crystal, space group, case, method, result
monoclinic InB3O6, C2, Cu interstitial (Cu_{i}), "r2SCAN, against HSE06's band edges", depth of the donor charge transition level from the CBM 1.54 eV; deepest defect level measured from the nearest band edge 1.68 eV
trigonal Mn4FeGe3, P-31m, (0001) slab, r²SCAN, adsorption energy E_ads of H at the r2SCAN level -0.53 eV; adsorption energy E_ads of S at the r2SCAN level -1.40 eV; r²SCAN adsorption energy difference ΔE_H* − ΔE_S* 0.87 eV
cubic In27SbP26, F-43m, -, r2SCAN+rVV10, bulk elastic modulus 69 GPa
bismutocolumbite (bismuth niobate), -, -, "the study of doping limits (r2SCAN, against HSE06's band edges)", p-type doping limit relative to the valence band maximum 1.38 eV
Sc7Co2Te2, Imm2, -, r²SCAN, shear modulus 34 GPa; Young's modulus E 88 GPa
orthorhombic YRh4Ge2, Pnma, (410) slab, r²SCAN, "Ead (intact H2, r2SCAN) -0.47 eV"
Hf3Re, Immm, -, PBEsol, bulk elastic modulus 141 GPa
cubic LiSc2Os, Fm-3m, (210) slab, r2SCAN+rVV10, work function 3.29 eV
MoPd4, R-3m, (0001) surface, r²SCAN, work function 5.37 eV
monoclinic Sc2FeSi2, C2/m, -, PBEsol, shear modulus 80 GPa; Young's modulus E 199 GPa
tetragonal Nb4N3, -, -, LDA, V/N 11.5 Å³ per atom
YZr2N3, I4/mmm, (110) surface, r2SCAN+rVV10, surface energy σ 1.60 J/m2
orthorhombic BaYAgSe3, Cmcm, (011) slab, r2SCAN+rVV10, surface energy σ 0.61 J/m2
orthorhombic Ni3O4, Cmmm, (201) slab, r²SCAN, ΔE_H2O* (r2SCAN) -0.78 eV; ΔE_NH3* (r2SCAN) -1.02 eV; r2SCAN adsorption energy difference (H2O minus NH3) 0.238 eV
hexagonal BaPd3Zn2, P6/mmm, (21-31) slab, r²SCAN, surface energy σ 1.12 J/m2
triclinic Co2Ni13, P-1, (03-1) slab, r²SCAN, surface energy σ 2.17 J/m2
PtHg7As16, P-1, -, r2SCAN+rVV10, formation energy from the elements 0.06 eV per atom
ZrTiC, F-43m, -, r²SCAN, total magnetic moment per atom 0.00 μB/atom
tetragonal TlLaTe4, P4/nbm, (001) slab, r²SCAN, surface energy σ 0.14 J/m2
Magnéli phase V8O15, -, element: V, PBEsol+U+V, average linear-response Hubbard U 6.71 eV; average metal–ligand intersite Hubbard V from linear response 1.35 eV; d character of the VBM (PBEsol+U+V) 43 %
orthorhombic Ba2AcPt, Pnma, -, r²SCAN, V/N 41.9 Å³ per atom
monoclinic Bi(NS2)8(AsF6)7F6, C2/m, -, HSE06, calculated SOC-corrected band gap 2.83 eV
trigonal zirconium tungstate, P-3m1, (0001) slab, r2SCAN+rVV10, ionization potential (IP) 9.32 eV
zircon-type calcium chromate, -, -, r2SCAN+rVV10, calculated bandgap 2.57 eV